First-principles data

Formula & Symmetry & Theory & DOS near E_F (about ±0.4 eV) [states/eV per atom] \\
\hline
orthorhombic Ca6Mg3Cu11AuGa9 & No. 21 & vdW-DF2 & 0.484 \\